DFT results

HSE06 run on calcium silver germanide Ca₄Ag₃Ge in #166 finished: density of states within about 0.4 eV of the Fermi level = 0.365 states/eV per atom